Within DFT-PBEsol, the (100) facet of RbO [No. 71] (thickness t = 10.4 Å) is found to have an electron affinity of 1.0 eV.

Within DFT-PBEsol, a two-dimensional structure of MoW<sub>2</sub>S<sub>3</sub>Te<sub>3</sub> (remark: doubtful) is found to have an electron affinity of 4.7 eV.

Within DFT (LDA), the (110) facet of ordered Sr<sub>0.5</sub>Ca<sub>0.5</sub>Te [No. 123] (thickness t = 19.4 Å) is found to have an electron affinity of 3.1 eV.

Within PBE+D3(BJ), a two-dimensional structure of HfPtSe<sub>4</sub> [No. 12] (N = 2 layers) is found to have an electron affinity of 4.8 eV.

Within DFT-PBE, the (11-20) surface of CuInPI [R3m] (18.6 Å film) is found to have an electron affinity of 4.0 eV.

The (010) facet of InTe [No. 12] (thickness t = 4.5 Å) was studied in DFT-PBEsol, where its electron affinity equals 4.4 eV.

Within PBEsol+D3(BJ), a two-dimensional structure of ordered Mg<sub>0.5</sub>Zn<sub>0.5</sub>Br<sub>2</sub> [No. 12] (N = 2 layers) is found to have an electron affinity of 3.7 eV.

The (010) facet of Ga<sub>3</sub>PAs<sub>2</sub> [No. 44] (thickness t = 17.8 Å) was studied in SCAN, where its electron affinity equals 4.0 eV.